Simulation summary

1. Pt1 Ru1 [P4/mmm]: vdW-DF3-opt1 E_form 0.08 eV/atom